DFT results

We ran r²SCAN+rVV10 on NaCl-type GaN with In substituting 33.3% of the cations (stress-free, one quasi-random Ga32In16N48 cell) (remark: the same calculation in HSE06 missed its lab check) and found that its theoretical band-gap energy (counting any defect levels) is 1.42 eV.